DFT results

## 0.85 µm of In2AsP, doped to 1e15 cm⁻³
band-to-band tunnelling in the simulated diode, from HSE06-matched PBE bands results
log10 of the tunneling current at the breakdown voltage: -0.417 A/cm²